Calculated properties

stillwellite-type strontium borophosphate, p-type transport
functional: HSE06 + spin-orbit coupling
Seebeck coefficient at 900 K (doping 1e+18 per cm³): 737 μV/K
Seebeck coefficient at 900 K (doping 1e+19 per cm³): 538 μV/K
Seebeck coefficient at 900 K (doping 1e+20 per cm³): 339 μV/K
Seebeck coefficient at 900 K (doping 1e+21 per cm³): 134 μV/K

Al₂CuAgSe₄ (I-42m)
functional: HSE06 + spin-orbit coupling
undoped carriers of each sign (900 K): 8.8e+14 per cm³

GaSr₃P₃ (Cmce), conduction electrons
functional: HSE06 + spin-orbit coupling
highest power factor over relaxation time (with a coefficient of at least 100 microvolt per K, 300 K): 2.9 ×10¹⁰ W/(m K² s)
highest power factor over relaxation time (with a coefficient of at least 100 microvolt per K, 600 K): 8.9 ×10¹⁰ W/(m K² s)

Ag2CuF6 (P21/c)
functional: PBEsol+U
remark: without LO-TO splitting
highest zone-center phonon: 494 cm-1